DFT results

a-InGaO (In:Ga = 1:2), O atom (bonded to 2 In and 1 Ga; 2.18 Å from the defect) at an O vacancy with one H 4.3 Å away (charge +1; as H on metal; the missing O was bonded to 1 In and 2 Ga; the metals nearest to the vacant site are Ga at 1.9 Å, In at 2.0 Å, Ga at 2.3 Å, In at 2.9 Å and Ga at 3.5 Å) by LAK on r²SCAN geometries (remark: such values missed their lab check; a learned potential made the glass) → NQCC C_Q for ¹⁷O 5.16 MHz
a-GaZnO (Ga:Zn = 1:1), O atom (bonded to 3 Ga; 3.53 Å from the defect) at an O vacancy (charge +2; the missing O was bonded to 2 Ga and 1 Zn; nearest metals Ga at 2.7 Å, Ga at 3.2 Å, Ga at 3.3 Å, Zn at 3.4 Å and Ga at 3.5 Å) by HSE06 on r²SCAN geometries (remark: such values missed their lab check; a learned potential made the glass; includes a lasting rearrangement of the glass) → NQCC C_Q for ¹⁷O 5.39 MHz
amorphous oxide with a metal composition of In:Ga:Zn = 3:2:1, O atom (bonded to 3 In and 1 Ga at 2.02 to 2.25 Å), pristine, quenched model 4 by HSE06 on r²SCAN geometries (remark: such values missed their lab check; a learned potential made the glass) → NQCC C_Q for ¹⁷O -2.36 MHz